Calculated properties

[PET-OMat-S (machine-learned potential)] MoGa2Al (I4/mmm): softest optical mode frequency at q = 0 (negative if unstable) = 120.9 1/cm
[LAK] CrMn2Ni (P4/mmm), under uniaxial strain of -0.75% in the [100] direction: near-Fermi-level density of states (DOS, window half-width ≈ 0.2 eV) = 1.143 states/eV per atom, average Fermi velocity = 2.021 10⁵ m/s, spin polarization ratio near the Fermi energy = 6.77 %, max. atomic spin moment m_s = 3.609 μ_B
[SevenNet-0 (machine-learned potential)] Ti2V2W3 (R-3m): G_VRH = 38.70 GPa, aggregate Young's modulus Y (VRH) = 109.4 GPa, elastic stiffness c11 = 261.8 GPa, elastic stiffness c12 = 185.5 GPa, elastic stiffness c13 = 182.0 GPa, elastic stiffness c33 = 267.5 GPa
[HISS] TaSi (Cmcm) (remark: without LO-TO splitting): highest phonon wavenumber at q = 0 (without LO–TO splitting) = 482 1/cm
[OFR2] AgCu (Pm-3m): formation enthalpy = 0.13 eV/atom
[HISS] ScZr2MgN (P4/mmm), +1.6% biaxial strain in the (001) plane (remark: without LO-TO splitting): highest phonon wavenumber at q = 0 (without LO–TO splitting) = 541 1/cm
[PET-OMat-S (machine-learned potential)] anti-CdCl2-type diyttrium carbide, strained +1.5% in shear between [11-20] and [1-100]: softest optical mode frequency at q = 0 (negative if unstable) = 129.5 1/cm
[DFT-HSE06] Ba4Y3LuO10 (Cm): formation enthalpy = -3.19 eV/atom
[DFT-PBEsol] LuYRu2Si2 (P4mm): softest optical mode frequency at q = 0 (negative if unstable) = 103.0 1/cm, 300 K lattice-scattering resistivity in the basal plane = 40.60 uOhm cm, phonon contribution to the c-axis resistivity at 300 K = 38.30 uOhm cm, electron-phonon coupling constant λ = 0.385, average distance an electron travels between collisions at 300 K = 4.174 nm
[DFT (LDA)] AgCu2Al2 (P3m1): near-Fermi-level density of states (DOS, window half-width ≈ 0.2 eV) = 0.239 states/eV per atom
[DFT (LDA)] zinc cyanamide (ZnCN2) (I-4m2) (remark: without LO-TO splitting): highest phonon wavenumber at q = 0 (without LO–TO splitting) = 2121 1/cm
[DFT-HSE06] RbBr2 (C2/m): average volume per atom = 44.2 Å3/atom
[r2SCAN-L] Ga3Al2AsSb4 (Imm2): formation enthalpy = -0.27 eV/atom
[DFT-r2SCAN] AgIn3Sb2Te2 (P-4m2), +3% biaxial (001) strain at constant perpendicular cell length (remark: without LO-TO splitting): highest phonon wavenumber at q = 0 (without LO–TO splitting) = 167 1/cm
[DFT-r2SCAN] CoPdAs (F-43m), constrained to the RuPdAs lattice: spin polarization ratio near the Fermi energy = -19.47 %, max. atomic spin moment m_s = 1.438 μ_B
[HSE06+D3(BJ)] HfZrTiSeS5 (Cm) (remark: doubtful: the cell and its end members may not have kept one structure): mixing enthalpy with respect to Cm HfZrTiS6 and Cm HfZrTiSe6 = 2.528 meV atom⁻¹
[DFT-PBEsol] Ta3NbNi2 (Fmm2): softest optical mode frequency at q = 0 (negative if unstable) = 78.64 1/cm
[DFT-PBEsol] Y2Au2Sn (Immm) (remark: without LO-TO splitting): highest phonon wavenumber at q = 0 (without LO–TO splitting) = 173 1/cm
[DFT-HSE06] Ba3Ca (P4/mmm) (remark: doubtful): average Fermi velocity = 2.180 10⁵ m/s
[HSE06+D3] LiH2I (Pmmn): average volume per atom = 20.2 Å3/atom
[DFT-PBEsol] Y2NiN2 (I4/mmm): Θ_D (elastic) = 523.1 K
[DFT-HSE06] Ba2LaZrO6 (C2/m), under uniaxial strain of -0.8% in the [010] direction: average volume per atom = 16.7 Å3/atom
[DFT-PBEsol] Mo3Co (Pm-3n): softest optical mode frequency at q = 0 (negative if unstable) = 109.8 1/cm
[DFT-HSE06] AgInTe2O8 (C2/m), (001) in-plane biaxial strain of +3%: average volume per atom = 18.1 Å3/atom